Task: estimate the r²SCAN with semicore states result for an O atom (bonded to 1 In, 1 Ga and 2 Zn at 1.90 to 2.12 Å) in amorphous InGaZnO4 of low density (5.53 g/cm³) (defect-free, quenched sample 7) (remark: such values missed their lab check; a learned potential made the glass).
Answer: nuclear quadrupole coupling constant C_Q of ¹⁷O -1.65 MHz

Task: estimate the LAK on r²SCAN geometries result for an O atom (bonded to 3 Ga; 3.43 Å from the defect) at interstitial H (charge -1; as H on metal; nearest metals Zn at 1.6 Å, Ga at 1.8 Å, Ga at 2.7 Å, Ga at 3.4 Å and Ga at 3.4 Å) in amorphous In-Ga-Zn oxide (In:Ga:Zn = 1:4:1) (remark: such values missed their lab check; a learned potential made the glass; usually not the lowest form at this charge).
Answer: nuclear quadrupole coupling constant C_Q of ¹⁷O 6.42 MHz

Task: estimate the HSE06 on r²SCAN geometries result for an O atom (bonded to 1 In and 2 Ga; 3.16 Å from the defect) at interstitial H (charge +1; as a hydroxyl; nearest metals Zn at 2.3 Å, Ga at 2.5 Å, In at 2.7 Å, Zn at 2.8 Å and Ga at 3.0 Å) in amorphous InGaZnO_x (In/Ga/Zn molar ratio 1/2/1) (remark: such values missed their lab check; a learned potential made the glass; includes a lasting rearrangement of the glass).
Answer: nuclear quadrupole coupling constant C_Q of ¹⁷O 6.32 MHz

Task: estimate the LAK on r²SCAN geometries result for an O atom (bonded to 3 In; 3.69 Å from the defect) at interstitial H (charge -1; as H on metal; nearest metals Ga at 1.9 Å, In at 2.0 Å, Zn at 2.5 Å, In at 3.0 Å and In at 3.1 Å) in amorphous InGaZnO_x (In/Ga/Zn molar ratio 2/1/1) (remark: such values missed their lab check; a learned potential made the glass; usually not the lowest form at this charge).
Answer: nuclear quadrupole coupling constant C_Q of ¹⁷O 4.40 MHz

Q: What does LAK on r²SCAN geometries give for an O atom (bonded to 4 Zn; 3.81 Å from the defect) at an O vacancy holding one H (charge +1; as H on metal; the missing O was bonded to 1 In and 3 Zn; nearest metals Zn at 1.9 Å, In at 2.1 Å, Zn at 2.3 Å, Zn at 2.8 Å and Zn at 3.2 Å) in amorphous InZnO_x (In/Zn = 1/3) (remark: such values missed their lab check; a learned potential made the glass)?
A: The nuclear quadrupole coupling constant C_Q of ¹⁷O is 1.30 MHz.

Q: What does r2SCAN give for an O atom (bonded to 3 In; 3.32 Å from the defect) at an O vacancy holding one H (charge -1; as H on metal; the missing O was bonded to 3 In; nearest metals In at 1.4 Å, In at 1.9 Å, In at 2.3 Å, In at 3.1 Å and In at 3.8 Å) in amorphous form of In2O3 (remark: such values missed their lab check; a learned potential made the glass; metals trap two of the electrons, and in HSE06 such forms are almost never as stable as charge +1)?
A: The nuclear quadrupole coupling constant C_Q of ¹⁷O is 4.24 MHz and the quadrupole asymmetry parameter η is 0.72.

Q: What does LAK on r²SCAN geometries give for an O atom (of a hydroxyl; neighbours In at 2.17 Å (which has 5 O), Zn at 2.26 Å (6 O), In at 2.27 Å (5 O); H at 0.971 Å; 0.97 Å from the defect) at interstitial H (charge +1; as a hydroxyl; nearest metals In at 2.5 Å, In at 2.6 Å, Zn at 2.7 Å, In at 2.8 Å and Zn at 2.8 Å) in amorphous InGaZnO_x (In/Ga/Zn molar ratio 1/1/2) (remark: such values missed their lab check; a learned potential made the glass)?
A: The nuclear quadrupole coupling constant C_Q of ¹⁷O is -6.79 MHz and the quadrupole asymmetry parameter η is 0.19.

Q: What does LAK on r²SCAN geometries give for an O atom (bonded to 2 In and 2 Zn at 2.00 to 2.19 Å) in amorphous InGaZnO_x (In/Ga/Zn molar ratio 5/1/6) (pristine, quenched model 2) (remark: such values missed their lab check; a learned potential made the glass; the sign means little, as η is near 1)?
A: The nuclear quadrupole coupling constant C_Q of ¹⁷O is 3.05 MHz.